compound & symmetry & system & theory & result \\
\hline
C9 Ge1 Sn2 & P3m1 & - & rMS-RPBEl & volume 9.7 Å³/atom \\
As1 Ca1 La1 Te1 & R3m & lattice parameters set to CaLaAsSe values & r²SCAN+D3(BJ) & lowest optical phonon at the zone centre (negative if imaginary) 112.9 cm⁻¹; mean electronic relative permittivity 9.501; long-wavelength refractive index (mean over directions) 3.082 \\